## CoNi2(0001) surface in P-3m1, no. 164, 12.0 Å film
vdW-DF results
calculated band gap: 0.00 eV

## ordered Mg0.125Zn0.875S in P3m1, no. 156
DFT (PBE) results
CBM effective mass: 0.18 m₀